DFT results

crystal, symmetry, method, remark, E_f [eV per atom]
monoclinic AlIn2P2As, "Cm, no. 8", DFT (r2SCAN), -, -0.48
C4Cl3CoO4Sn, R3, r2SCAN+D3(BJ), -, -0.88
AgSnBi2Te4, P2/m, DFT (LDA), doubtful: it includes the strain energy of another functional's geometry, -0.11
Rh2CuAl3, P4/mmm, SCAN, doubtful: it includes the strain energy of another functional's geometry, -0.99
rhombohedral MgBa2N6Si6O6, "R-3, no. 148", DFT (PBEsol), -, -1.90
NaBaHgBi, F-43m, DFT (PBEsol), -, -0.63
RuGe4, P3121, r2SCAN+rVV10, -, -0.03
orthorhombic intermetallic Sc2AgMg, "Cmcm, no. 63", PET-OMat-S (machine-learned potential), -, -0.16